DFT results

Task: estimate the r²SCAN result for Mg2N2Zr in P-3m1, #164 (-1% uniaxial strain along [0001]).
Answer: softest optical mode frequency at q = 0 (negative if unstable) 168.8 cm⁻¹

Task: estimate the GGA-PBEsol result for P2Pd2Y in P4/mmm, #123.
Answer: softest optical mode frequency at q = 0 (negative if unstable) 42.36 cm⁻¹

Q: What does GGA-PBEsol give for As3In5P2 in Cm, #8 (at 6 GPa)?
A: The softest optical mode frequency at q = 0 (negative if unstable) is 38.62 cm⁻¹.

Task: estimate the PBEsol+SOC result for hcp Ir in P63/mmc.
Answer: softest optical mode frequency at q = 0 (negative if unstable) 123.9 cm⁻¹